compound & system & theory & remark & result \\
\hline
crystalline Ti$_{3}$VC$_{4}$–a-ZrO$_{2}$ interface & - & DFT (r2SCAN) & a learned potential made the glass & work function of the parted electrode 4.003 eV; unrelaxed work of separation 1.627 J/m² \\
P-4m2 HgCdTe2(100) [zincblende (110)] on R-3c AlF3(01-12) & - & r2SCAN+rVV10 & - & work of separation 0.39 J/m²; shortest distance across 2.30 Å; interface dipole -1.28 eV \\
TaMoN/Ga$_{2}$AsSb(001) Schottky contact & - & r2SCAN with HSE06 band edges & this method failed its lab check & electron barrier 0.08 eV; hole barrier 0.34 eV \\
scandium diboride (11-20)/yttrium phosphide (100) & - & r2SCAN+rVV10 & - & work of separation 1.67 J/m²; shortest distance across 2.01 Å; contact potential -0.24 eV \\
F-43m GaAs(100) on I-42d CdSnP2(100), fit 3 & - & r2SCAN+rVV10 & not checked against measurements & valence offset (film less substrate) 0.25 eV; conduction offset (film less substrate) 0.34 eV \\
substitutional Co on the Ti site at the C54-TiSi$_{2}$(010)/Si(001) interface & impurity sheet density 1.35×10¹⁴ cm⁻² & hybrid DFT (HSE06) & another sort of site lies lower; an idealized interface; the same calculation in r2SCAN failed its lab check & electron barrier 0.53 eV; hole barrier 0.62 eV \\
Gd$_{2}$BiO$_{2}$(001)/tin selenide (010) (Cmcm) & - & r2SCAN+rVV10 & this method failed a lab check: work of separation & work of separation 1.61 J/m² \\
AgCu$_{2}$PS$_{4}$(010)/lanthanum oxyorthosilicate (10-1) & - & r2SCAN+rVV10 & - & work of separation 0.46 J/m²; shortest distance across 1.99 Å; interface dipole 0.46 eV \\
interfacial O interstitial, TiGe$_{2}$(010) on Ge(001) & impurity sheet density 1.24×10¹⁴ cm⁻² & hybrid DFT (HSE06) & another sort of site lies lower; an idealized interface; the same calculation in r2SCAN failed its lab check & electron barrier 0.69 eV; hole barrier 0.06 eV \\
W$_{0.25}$Mo$_{0.75}$S$_{2}$/tungsten ditelluride vdW heterojunction & - & r2SCAN+rVV10 with HSE06 band edges & - & electron barrier from the lower sheet into the upper -0.437 eV \\
Y on CdZnTe2(001) & - & r2SCAN with HSE06 band edges & this method failed a lab check: a barrier's change between two contacts on one III–V crystal; this method failed a lab check: a barrier's change between two nitrides or other such compounds on Si or Ge & electron barrier -0.01 eV; hole barrier 1.49 eV \\
TaV2 on O-terminated diamond(110) & - & DFT (r2SCAN) & - & interface energy -7.94 J/m² \\